| formula | case | method | remark | result |
|---|---|---|---|---|
| amorphous hydrogenated silicon-rich nitride (SiN:H) with 13 atomic percent hydrogen (simulation cell Si<sub>52</sub>N<sub>56</sub>H<sub>16</sub>) | reaction Si-H + H2O → Si-OH + H2 of one molecule with one Si-H bond, at one 1.49 Å bond picked for a low transition state, with the attacked Si bonded to 1 H, 2 N and 1 Si, and the leaving H to 1 Si, before the molecule comes | r2SCAN+rVV10 | the glass is a bond-switching model | Bader charge of the attacked Si 2.19 e; Bader charge of the leaving H -0.65 e |
| OSG (SiCOH) with a Si-CH<sub>2</sub>-Si to Si-O-Si ratio of 1:3 (Si<sub>32</sub>C<sub>16</sub>O<sub>48</sub>H<sub>32</sub> cell) | reaction Si-O + HCl → Si-Cl + H-O of one molecule with one Si-O bond, selected typical bond: 1.63 Å, target Si coordination: 3 O and 1 C, leaving O coordination: 2 Si, bond angle at that O: 140°, reported for the reaction's final state | r2SCAN+rVV10 | the glass is a bond-switching model; the attacked bond doesn't fully break | Bader charge of the attacked Si 3.07 e; Bader charge of the leaving O -1.52 e; Bader charge of the molecule's Cl -0.77 e; Bader charge of the transferred H 0.67 e |
| vitreous SiO<sub>2</sub> | reaction Si-O + HBr → Si-Br + H-O of one molecule with one Si-O bond, before reaction, molecule adjacent to a single bond of length 1.63 Å selected for low TS energy, target Si bound to 4 O, departing O bound to 2 Si with a bond angle of 122° | r2SCAN+rVV10 | a learned potential made the glass | Bader charge of the attacked Si 3.25 e; Bader charge of the leaving O -1.63 e; Bader charge of the molecule's Br -0.15 e; Bader charge of the transferred H 0.17 e |
| hydrogenated amorphous silicon carbon nitride (SiCN:H) with 21 at.% H (model composition Si<sub>46</sub>N<sub>32</sub>C<sub>26</sub>H<sub>28</sub>) | reaction Si-N + HF → Si-F + H-N of one molecule with one Si-N bond, at one 1.79 Å bond picked as typical, with the attacked Si bonded to 3 N and 1 C, and the leaving N to 3 Si at angles of 116° and 120° to the bond, in the product | r2SCAN+rVV10 | the glass is a bond-switching model; the attacked bond doesn't fully break | Bader charge of the attacked Si 3.04 e; Bader charge of the leaving N -2.04 e; Bader charge of the molecule's F -0.88 e; Bader charge of the transferred H 0.46 e |
| hydrogenated amorphous silicon carbide (SiC:H) with 42% H (modelled as Si40C44H60) | reaction Si-Si + HF → Si-F + H-Si of one molecule with one Si-Si bond, at one 2.47 Å bond picked for a low transition state, with the attacked Si bonded to 3 C and 1 Si, and the leaving Si to 3 C and 1 Si at angles of 101°, 110° and 119° to the bond, before the molecule comes | r2SCAN+rVV10 | the glass is a bond-switching model | Bader charge of the attacked Si 2.02 e; Bader charge of the leaving Si 1.96 e |
| amorphous SiO2 with one OH group to six Si (modelled as Si36O75H6) | reaction Si-O + HCl → Si-Cl + H-O of one molecule with one Si-O bond, at one 1.61 Å bond picked for a low product, with the attacked Si bonded to 4 O, and the leaving O to 2 Si at an angle of 141° to the bond, before the molecule comes | r2SCAN+rVV10 | the glass is a bond-switching model | Bader charge of the attacked Si 3.27 e; Bader charge of the leaving O -1.64 e |
| vitreous Hf<sub>2</sub>Si<sub>2</sub>O<sub>5</sub>N<sub>2</sub> | reaction Si-N + H2O → Si-OH + H-N of one molecule with one Si-N bond, at one 1.7 Å bond picked as typical, with the attacked Si bonded to 2 O and 2 N, and the leaving N to 3 Si at angles of 122° and 123° to the bond, with the molecule beside it, before it reacts | r2SCAN+rVV10 | a learned potential made the glass; other bonds change too | Bader charge of the attacked Si 3.18 e; Bader charge of the leaving N -2.33 e; Bader charge of the molecule's O -1.32 e; Bader charge of the transferred H 0.66 e |
| organosilicate glass (SiCOH) with one methyl group to three Si (modelled as Si30C10O55H30) | reaction Si-O + H2O → Si-OH + H-O of one molecule with one Si-O bond, at one 1.64 Å bond picked for a low transition state, with the attacked Si bonded to 3 O and 1 C, and the leaving O to 2 Si at an angle of 124° to the bond, at the transition state | r2SCAN+rVV10 | the glass is a bond-switching model | Bader charge of the attacked Si 3.14 e; Bader charge of the leaving O -1.56 e; Bader charge of the molecule's O -1.38 e; Bader charge of the transferred H 0.66 e |
| amorphous hydrogenated silicon with 10 at.% hydrogen content (simulated as H<sub>12</sub>Si<sub>108</sub>) | reaction Si-H + H2O → Si-OH + H2 of one molecule with one Si-H bond, at one 1.5 Å bond picked as typical, with the attacked Si bonded to 2 H and 2 Si, and the leaving H to 1 Si, before the molecule comes | r2SCAN+rVV10 | a learned potential made the glass | Bader charge of the attacked Si 1.39 e; Bader charge of the leaving H -0.64 e |
| organosilicate glass (SiCOH) with one methyl group to each Si (modelled as Si22C22O33H66) | reaction Si-O + HCl → Si-Cl + H-O of one molecule with one Si-O bond, at one 1.64 Å bond picked for a low transition state, with the attacked Si bonded to O at 1.61, O at 1.64, O at 1.64 and C at 1.84 Å, and the leaving O to 2 Si at an angle of 127° to the bond, in the product | r2SCAN+rVV10 | the glass is a bond-switching model | Bader charge of the attacked Si 3.07 e; Bader charge of the leaving O -1.46 e; Bader charge of the molecule's Cl -0.78 e; Bader charge of the transferred H 0.64 e |
| hydrogenated amorphous silicon nitride (SiN:H) with 20% H (modelled as Si44N62H26) | reaction Si-H + H2 → Si-H + H2 of one molecule with one Si-H bond, at one 1.48 Å bond picked as typical, with the attacked Si bonded to 1 H and 3 N, and the leaving H to 1 Si, at the transition state | r2SCAN+rVV10 | the glass is a bond-switching model; other bonds change too | Bader charge of the attacked Si 3.07 e; Bader charge of the leaving H -0.35 e; Bader charge of the molecule's attacking H -0.50 e; Bader charge of the transferred H 0.07 e |
| P-doped silica glass (PSG, atomic P/Si = 1/8, Si<sub>32</sub>P<sub>4</sub>O<sub>74</sub> supercell) | reaction Si-O + H2O → Si-OH + H-O of one molecule with one Si-O bond, before the reactant molecule is introduced, at a 1.62 Å bond chosen as representative, target Si bound to 4 O, leaving-group O shared by 2 Si with a bridging angle of 148° | r2SCAN+rVV10 | the glass is a bond-switching model | Bader charge of the attacked Si 3.28 e; Bader charge of the leaving O -1.64 e |
| hydrogenated amorphous silicon carbon nitride (SiCN:H) with 39 at.% H (model composition Si<sub>36</sub>N<sub>22</sub>C<sub>28</sub>H<sub>54</sub>) | reaction Si-H + HBr → Si-Br + H2 of one molecule with one Si-H bond, at one 1.47 Å bond picked as typical, with the attacked Si bonded to 1 H and 3 N, and the leaving H to 1 Si, with the molecule beside it, before it reacts | r2SCAN+rVV10 | the glass is a bond-switching model | Bader charge of the attacked Si 2.98 e; Bader charge of the leaving H -0.66 e; Bader charge of the molecule's Br -0.26 e; Bader charge of the transferred H 0.20 e |
| FSG (SiOF) with 7 at.% F (modeled as Si<sub>36</sub>F<sub>8</sub>O<sub>68</sub>) | reaction Si-F + HCl → Si-Cl + HF of one molecule with one Si-F bond, at one 1.58 Å bond picked for a low transition state, with the attacked Si bonded to F at 1.58, O at 1.60, O at 1.61 and O at 1.61 Å, and the leaving F to 1 Si, in the product | r2SCAN+rVV10 | the glass is a bond-switching model | Bader charge of the attacked Si 3.20 e; Bader charge of the molecule's Cl -0.76 e |
| vitreous Si<sub>3</sub>N<sub>4</sub> | reaction Si-N + HCl → Si-Cl + H-N of one molecule with one Si-N bond, at one 1.74 Å bond picked for a low transition state, with the attacked Si bonded to 4 N, and the leaving N to 3 Si at angles of 91° and 124° to the bond, before the molecule comes | r2SCAN+rVV10 | a learned potential made the glass | Bader charge of the attacked Si 3.08 e; Bader charge of the leaving N -2.32 e |
| Si<sub>28</sub>B<sub>24</sub>N<sub>54</sub>C<sub>8</sub>H<sub>10</sub> model of amorphous SiBCN with 8 at.% hydrogen | reaction Si-N + H2 → Si-H + H-N of one molecule with one Si-N bond, at one 1.97 Å bond picked for a low transition state, with the attacked Si bonded to 4 N, and the leaving N to 1 B and 3 Si at angles of 82°, 106° and 126° to the bond, before the molecule comes | r2SCAN+rVV10 | the glass is a bond-switching model | Bader charge of the attacked Si 3.05 e; Bader charge of the leaving N -2.27 e |
| porous OSG (SiCOH) network of composition Si<sub>27</sub>C<sub>18</sub>O<sub>45</sub>H<sub>54</sub> with three Si atoms for every two methyl groups | reaction Si-CH3 + HF → Si-F + CH4 of one molecule with one Si-CH3 bond, product of attack on Si (linked to 3 O, 1 C) with C leaving (linked to 3 H, 1 Si, at 110°/111°/112° to the bond), for one representative linkage of 1.84 Å | r2SCAN+rVV10 | the glass is a bond-switching model | Bader charge of the attacked Si 3.28 e; Bader charge of the molecule's F -0.85 e |
| vitreous Al<sub>2</sub>SiO<sub>5</sub> | reaction Si-O + NH3 → Si-NH2 + H-O of one molecule with one Si-O bond, reactant complex at one typical site, bond length 1.61 Å, attacked Si bound to 4 O, leaving O bound to 1 Si and 1 Al with a bond angle of 150° | r2SCAN+rVV10 | a learned potential made the glass; other bonds change too | Bader charge of the attacked Si 3.24 e; Bader charge of the leaving O -1.64 e; Bader charge of the molecule's N -1.41 e; Bader charge of the transferred H 0.46 e |
| vitreous Si<sub>2</sub>N<sub>2</sub>O | reaction Si-O + HF → Si-F + H-O of one molecule with one Si-O bond, transition structure for one 1.64 Å bond taken as typical, between an attacked Si with 1 O and 3 N nearest neighbours and a leaving O with 2 Si at 114° to the bond | r2SCAN+rVV10 | a learned potential made the glass; the attacked bond doesn't fully break | Bader charge of the attacked Si 3.14 e; Bader charge of the leaving O -1.56 e; Bader charge of the molecule's F -0.82 e; Bader charge of the transferred H 0.69 e |
| Si<sub>40</sub>O<sub>40</sub>N<sub>18</sub>C<sub>10</sub>H<sub>14</sub> model of amorphous SiOCN with 11 at.% hydrogen | reaction Si-N + H2 → Si-H + H-N of one molecule with one Si-N bond, at one 1.73 Å bond picked as typical, with the attacked Si bonded to 2 O, 1 N and 1 C, and the leaving N to 3 Si at angles of 116° and 118° to the bond, at the transition state | r2SCAN+rVV10 | the glass is a bond-switching model; the attacked bond doesn't fully break | Bader charge of the attacked Si 3.06 e; Bader charge of the leaving N -2.13 e; Bader charge of the molecule's attacking H -0.59 e; Bader charge of the transferred H 0.42 e |
| amorphous silicon oxycarbide with 9% C and no H (modelled as Si42C10O64) | reaction Si-O + H2O → Si-OH + H-O of one molecule with one Si-O bond, at one 1.67 Å bond picked for a low transition state, with the attacked Si bonded to 4 O, and the leaving O to 2 Si at an angle of 133° to the bond, at the transition state | r2SCAN+rVV10 | the glass is a bond-switching model | Bader charge of the attacked Si 3.26 e; Bader charge of the leaving O -1.53 e; Bader charge of the molecule's O -1.38 e; Bader charge of the transferred H 0.66 e |
| a-SiOₓ (x = 1.5, Si<sub>44</sub>O<sub>66</sub> model) | reaction Si-Si + HF → Si-F + H-Si of one molecule with one Si-Si bond, at one 2.34 Å bond picked as typical, with the attacked Si bonded to 2 O and 2 Si, and the leaving Si to 4 Si at angles of 96°, 97° and 104° to the bond, before the molecule comes | r2SCAN+rVV10 | the glass is a bond-switching model | Bader charge of the attacked Si 1.58 e; Bader charge of the leaving Si 0.24 e |